With r²SCAN, we obtain for orthorhombic TaNiGa (space group Cmcm) (biaxial ε∥ = -2%, (010) plane) an electronic density of states near the Fermi level (within about 0.2 eV) of 0.421 states/eV per atom, an E_strained − E_unstrained of 7.396 meV per atom and a mean in-plane stress (negative in compression) of -4.089 GPa. With MVS, we obtain for hexagonal LaInGa (space group P6_3/mmc) an electronic density of states near the Fermi level (within about 0.2 eV) of 0.434 states/eV per atom. Calculations on orthorhombic Zr2Ag2Tl3Sn (space group Fmmm) with r²SCAN yield an electronic density of states near the Fermi level (within about 0.2 eV) of 0.396 states/eV per atom. Calculations on hexagonal GeSe (space group P6_3/mmc) (biaxial ε∥ = -1.2%, (10-10) plane) with r²SCAN yield an electronic density of states near the Fermi level (within about 0.2 eV) of 0.143 states/eV per atom, an E_strained − E_unstrained of 2.249 meV per atom and a mean in-plane stress (negative in compression) of -1.354 GPa.